First-principles data

layered hexagonal phase of GaN containing calcium at 16.7% and hafnium at 16.7% of the cation sites, constrained to stay flat, epitaxially strained to the (0001) plane of the wurtzite phase at -2% biaxial strain, single Ga₃₂Ca₈Hf₈N₄₈ SQS by r2SCAN (remark: not checked against measurements) => lattice constant a 3.288 Å, lattice constant c 5.499 Å
Mn-doped layered hexagonal ZnO (25% of cation sites, layers held flat), zero stress, one Zn₃₆Mn₁₂O₄₈ special quasirandom structure (SQS) by r²SCAN+rVV10 (remark: not checked against measurements) => lattice constant a 3.460 Å, lattice constant c 4.447 Å
cation-deficient rocksalt Zn₀.₆₇Mg₀.₃₃O with 4.17% Ge and 4.17% compensating vacancies on the cation sublattice, zero stress, one Zn₂₈Mg₁₆Ge₂O₄₈ special quasirandom structure (SQS) by LDA (remark: not checked against measurements) => lattice constant a 4.191 Å
layered hexagonal phase of Al₀.₇₅Sc₀.₂₅N containing zinc at 8.33% and zirconium at 8.33% of the cation sites, constrained to stay flat, zero stress, one Al₂₈Sc₁₂Zr₄Zn₄N₄₈ special quasirandom structure (SQS) by LDA (remark: not checked against measurements) => lattice constant a 3.423 Å, lattice constant c 4.300 Å
(111) BaTiO₃/CaTiO₃ perovskite SL, (1,1) stacking, σ = 0, R3, pseudocubic setting, a ≤ b ≤ c by LDA (remark: not checked against measurements) => lattice constant a 3.881 Å, lattice constant b 3.881 Å, lattice constant c 3.881 Å, volume per formula unit 58.46 Å³, mean bond angle at the anions that join octahedra 164.4 degrees, largest deviation of a cell angle from 90° 0.3 degrees
rock salt Zn0.67Mg0.33O with Ce on 4.17% of the cation sites and compensating vacancies on 4.17% of the cation sites, stress-free, one quasi-random Zn28Mg16Ce2O48 cell by LDA (remark: not checked against measurements) => lattice constant a 4.236 Å
layered hexagonal phase of ZnO containing lithium at 8.33% and aluminum at 8.33% of the cation sites, constrained to stay flat, zero stress, one Zn₄₀Li₄Al₄O₄₈ special quasirandom structure (SQS) by PBEsol (remark: not checked against measurements) => lattice constant a 3.391 Å, lattice constant c 4.420 Å
rock-salt SrO supercell with 1 of its 16 Sr atoms replaced by Be, R3m, cell relaxed at zero pressure, pseudocubic frame with a ≤ b ≤ c by LDA (remark: not checked against measurements) => lattice constant a 5.042 Å, lattice constant b 5.042 Å, lattice constant c 5.042 Å, volume per formula unit 32.04 Å³, largest deviation of a cell angle from 90° 0.8 degrees